DFT results

| Formula | Space group | Theory | Electron occupation of the 5d subshell per hafnium atom | Occupied Hf 5d band center relative to the Fermi level [eV] | Electron occupation of the 5d subshell per tungsten atom | Occupied W 5d band center relative to the Fermi level [eV] | Electron occupation of the 3p subshell per sulfur atom | Occupied S 3p band center relative to the Fermi level [eV] |
|---|---|---|---|---|---|---|---|---|
| Hf9W4S | P63/mmc | r2SCAN meta-GGA | 3.0 | -1.93 | 5.0 | -2.37 | 4.5 | -6.20 |